First-principles data

[DFT-LDA] rhombohedral Al2B3 (No. 166): bulk modulus = 173 GPa
[r2SCAN+rVV10] orthorhombic MoWI4 (No. 36), temperature: 300: lattice thermal conductivity in its best direction at 300 K by the Boltzmann equation in r2SCAN = 0.89 W/(m K), mean lattice thermal conductivity with one isotope of each element at 300 K by the Boltzmann equation in r2SCAN = 0.70 W/(m K), share of the heat-carrying phonons' scattering that is by four-phonon collisions at 300 K by the Boltzmann equation in r2SCAN = 8.6 %, free path beyond which half of the heat is carried at 300 K by the Boltzmann equation in r2SCAN = 52.9 nm, lattice thermal conductivity along a at 300 K by the Boltzmann equation in r2SCAN = 0.40 W/(m K), lattice thermal conductivity along b at 300 K by the Boltzmann equation in r2SCAN = 0.83 W/(m K)